Within DFT-r2SCAN, ThRhSi₃ (space group I4mm, no. 107) is found to have a resistivity ρ at 300 K of 31.0 μΩ·cm. Ta2Ge (space group I4/mcm) was studied in PBEsol + SOC, where its resistivity ρ at 300 K equals 80.0 μΩ·cm. In experiments on Ta2Ge (phase not stated), the resistivity is 330 μΩ cm (298 K). Within DFT-r2SCAN, ScGe (space group Cmcm, no. 63) is found to have a resistivity ρ at 300 K of 22.0 μΩ·cm. Within PBEsol + SOC, Mg₂Pt (space group I4/mcm, no. 140) is found to have a resistivity ρ at 300 K of 9.4 μΩ·cm. CaNi₂Si₂ (space group I4/mmm, no. 139) was studied in DFT-r2SCAN, where its resistivity ρ at 300 K equals 13.0 μΩ·cm. Within DFT-r2SCAN, Er₃Ir₃Ga₈ (space group Immm, no. 71) is found to have a resistivity ρ at 300 K of 64.0 μΩ·cm. SrZn₁₁ (space group I4₁/amd, no. 141) was studied in DFT-r2SCAN, where its resistivity ρ at 300 K equals 16.0 μΩ·cm. RhPtZn2 (space group Fm-3m) was studied in DFT-r2SCAN, where its resistivity ρ at 300 K equals 3.3 μΩ·cm. Within PBEsol + SOC, RhHf₂N₂ (space group I4/mmm, no. 139) is found to have a resistivity ρ at 300 K of 15.0 μΩ·cm. Within DFT-r2SCAN, LaRh3Si2 (space group Imma) is found to have a resistivity ρ at 300 K of 19.0 μΩ·cm. Within DFT-PBEsol, L12 Ni₃Pt is found to have a resistivity ρ at 300 K of 3.7 μΩ·cm. Sc₄Bi₃Se (space group Cmmm, no. 65) was studied in DFT-r2SCAN, where its resistivity ρ at 300 K equals 33.0 μΩ·cm. Within DFT-r2SCAN, Ru₄RhAl₅ (space group P4/mmm, no. 123) is found to have a resistivity ρ at 300 K of 9.0 μΩ·cm. Hf₄AlSnC₂ (space group P6̄m2, no. 187) was studied in PBEsol + SOC, where its resistivity ρ at 300 K equals 17.0 μΩ·cm. BaAuZn₂Ge (space group I4mm, no. 107) was studied in DFT-r2SCAN, where its resistivity ρ at 300 K equals 23.0 μΩ·cm. Within DFT-r2SCAN, ZrTi₃N₄ (space group Pm3̄m, no. 221) is found to have a resistivity ρ at 300 K of 22.0 μΩ·cm. Within DFT-r2SCAN, Ti₃NiAl₂N (space group Fd3̄m, no. 227) is found to have a resistivity ρ at 300 K of 70.0 μΩ·cm. Y₃Mg₃PdCu₂ (space group P6̄2m, no. 189) was studied in DFT-r2SCAN, where its resistivity ρ at 300 K equals 49.0 μΩ·cm. CaRhIn₄ (space group Pmma, no. 51) was studied in DFT-r2SCAN, where its resistivity ρ at 300 K equals 18.0 μΩ·cm. La₂Rh₃Si₅ (space group Ibam, no. 72) was studied in DFT-r2SCAN, where its resistivity ρ at 300 K equals 110.0 μΩ·cm. Th3P4-type La₃S₄ was studied in DFT-r2SCAN, where its resistivity ρ at 300 K equals 360.0 μΩ·cm. In experiments on La3S4 (I-43d), the resistivity is 350 μΩ cm (cubic, 300 K). FeAl₆ (space group Cmcm, no. 63) was studied in DFT-r2SCAN, where its resistivity ρ at 300 K equals 41.0 μΩ·cm. Fe₄Zn₅ (space group I4/mmm, no. 139) was studied in DFT-PBEsol, where its resistivity ρ at 300 K equals 11.0 μΩ·cm. TaRh3Al2 (space group P4/mmm) was studied in DFT-r2SCAN, where its resistivity ρ at 300 K equals 8.4 μΩ·cm.